Q: What does r2SCAN ΔSCF on r2SCAN+rVV10 geometries give for a surface O atom (bonded to 2 Si, and to Mo of the adsorbate; 2.0 Å below the adsorbate-free surface's top heavy atom) beside reacted Mo(NMe2)4 (inserted into a surface Si-O bond) on amorphous SiO2 with 4.1 F atoms/nm² (coverage = 0.69/nm2) (remark: its lab check passed, but had no case like this; one small patch, and a learned potential made the glass; the surface is metastable, as it has a lower form; other products may be lower)?
A: The O 1s binding energy (referenced to the vacuum level of the adsorbate-free surface, calibrated to one measured line) is 538.61 eV, the O 1s CLS relative to the substrate component is -0.19 eV, the ΔBE_initial(O 1s) vs. substrate peak is 0.37 eV and the final-state term of ΔE_B(O 1s) relative to the substrate peak is -0.56 eV.

Q: What does HSE06 ΔSCF on r2SCAN+rVV10 geometries give for a surface O atom (bonded to 2 Hf, and to Mo of the adsorbate; accepting an H bond from O; 0.3 Å below the adsorbate-free surface's top heavy atom) beside the adsorbed product of the step N-H* + MoO2Cl2 → N-MoO2Cl* + HCl on aminated monoclinic HfO2(001), with 3.8 bridging NH2 and 3.8 bridging OH per nm² (coverage 0.95 per nm²) (remark: its lab check passed, but had no case like this; the surface is metastable, as it has a lower form; the product may have lower forms)?
A: The O 1s binding energy (referenced to the vacuum level of the adsorbate-free surface, calibrated to one measured line) is 534.85 eV and the O 1s CLS relative to the substrate component is 0.16 eV.